Computed values

vanadium ruthenium oxide VRuO4 (space group No. 14), (010) face, 9.5 Å film by LDA => work function 5.65 eV